DFT results

| crystal | system | method | remark | sliding barrier [meV per unit cell] | sliding barrier per area [meV/Å²] |
|---|---|---|---|---|---|
| a bilayer of α-In2Se3 (fourfold side up) on α-In2Se3 (fourfold side down) sliding from AbBcA BaCcB to AbBcA CbAaC stacking | at -4% biaxial strain, sites lettered from the bottom, anions in capitals | rev-vdW-DF2 | not checked against measurements; a layer's own planes slip at some shifts, so it may keep its form only by symmetry; sensitive to the choice of valence shells; a change to the β form may be easier than sliding | 18.33 | 1.396 |